DFT results

* Ta₂Fe₃Al (space group #194): DFT (r2SCAN) color coordinate L* 80, colour parameter a* 3, CIE 1976 b* coordinate 1, CIELAB chroma C* 3
* Y₃Pt₈Ag (space group #160): DFT (r2SCAN) color coordinate L* 81, colour parameter a* -5, CIE 1976 b* coordinate -2, CIELAB chroma C* 5
* SrCu₄Ag (space group #65): DFT (r2SCAN) color coordinate L* 83, colour parameter a* 4, CIE 1976 b* coordinate 7, CIELAB chroma C* 8
* YMnAl (space group #74): DFT (r2SCAN) color coordinate L* 77, colour parameter a* 4, CIE 1976 b* coordinate 4, CIELAB chroma C* 6
* Hf₁₀Si₇ (space group #162): DFT (r2SCAN) color coordinate L* 74, colour parameter a* 2, CIE 1976 b* coordinate 1, CIELAB chroma C* 2
* Ca₃Ag₃AsP₂ (space group #189): DFT (r2SCAN) color coordinate L* 68, colour parameter a* 0.00, CIE 1976 b* coordinate -9, CIELAB chroma C* 9
* LaZr2Zn (space group P4mm): DFT (r2SCAN) color coordinate L* 82, colour parameter a* 3, CIE 1976 b* coordinate 3, CIELAB chroma C* 4
* Au₅Zn₃In (space group #193): DFT (r2SCAN) color coordinate L* 90, colour parameter a* 0.00, CIE 1976 b* coordinate 4, CIELAB chroma C* 4
* CaNiSb (space group #62): DFT (r2SCAN) color coordinate L* 70, colour parameter a* -8, CIE 1976 b* coordinate 3, CIELAB chroma C* 8
* Sc₈C₃NS₃ (space group #166): DFT (r2SCAN) color coordinate L* 65, colour parameter a* -4, CIE 1976 b* coordinate 1, CIELAB chroma C* 4
* Y4PdPSe2 (space group P2/m): DFT (r2SCAN) color coordinate L* 59, colour parameter a* -9, CIE 1976 b* coordinate -10, CIELAB chroma C* 13
* Nb₂CrRh (space group #123): DFT (r2SCAN) color coordinate L* 83, colour parameter a* 0.00, CIE 1976 b* coordinate 4, CIELAB chroma C* 4
* Ta₄N₅ (space group #87): DFT (r2SCAN) color coordinate L* 85, colour parameter a* -3, CIE 1976 b* coordinate 8, CIELAB chroma C* 8
* ScCo₂Al (space group #123): DFT (r2SCAN) color coordinate L* 77, colour parameter a* -2, CIE 1976 b* coordinate 5, CIELAB chroma C* 6
* Rh3BSb (space group P-1): DFT (r2SCAN) color coordinate L* 78, colour parameter a* 1, CIE 1976 b* coordinate 4, CIELAB chroma C* 4
* Zr₂Pt₉Bi (space group #123): DFT (r2SCAN) color coordinate L* 80, colour parameter a* 4, CIE 1976 b* coordinate -2, CIELAB chroma C* 5
* La3Ta2P2N4 (space group I4/mmm): DFT (r2SCAN) color coordinate L* 70, colour parameter a* -3, CIE 1976 b* coordinate 3, CIELAB chroma C* 5
* Sr₂Rh₃IrGa₄ (space group #115): DFT (r2SCAN) color coordinate L* 82, colour parameter a* 1, CIE 1976 b* coordinate 4, CIELAB chroma C* 4
* Zr₂Ni₄Al₃ (space group #64): DFT (r2SCAN) color coordinate L* 79, colour parameter a* 1, CIE 1976 b* coordinate 5, CIELAB chroma C* 5
* EuScAs (space group #139): DFT (r2SCAN) color coordinate L* 63, colour parameter a* 4, CIE 1976 b* coordinate -9, CIELAB chroma C* 10
* BaIn4Sn3 (space group P4/mmm): DFT (r2SCAN) color coordinate L* 84, colour parameter a* -1, CIE 1976 b* coordinate -2, CIELAB chroma C* 3
* Eu₃GaP₃ (space group #64): r2SCAN+rVV10 color coordinate L* 62, colour parameter a* 0.00, CIE 1976 b* coordinate -2, CIELAB chroma C* 2
* LaRh2Cu4 (space group I4/mmm): DFT (r2SCAN) color coordinate L* 79, colour parameter a* 2, CIE 1976 b* coordinate 5, CIELAB chroma C* 5
* TaSbS₄ (space group #10): r2SCAN+rVV10 color coordinate L* 66, colour parameter a* 7, CIE 1976 b* coordinate 7, CIELAB chroma C* 10